formula, system, theory, remark, V_Si migration barrier along [1-10] [eV], V_Si migration barrier along [11-2] [eV]
Si self-diffusion along the Σ3 (111)[1-10] symmetric tilt grain boundary in diamond-cubic Si, charge 0, DD-PBE0, not checked against measurements; its electronic state is unsure, 0.35, 0.35